crystal & symmetry & method & remark & top zone-centre optical mode [cm-1] \\
\hline
AgCa & Cmcm & DFT-PBEsol & without LO-TO splitting & 179 \\
PbIn$_2$Br$_6$ & R3 & PET-MAD-S 1.6 (machine-learned potential) & without LO-TO splitting & 178 \\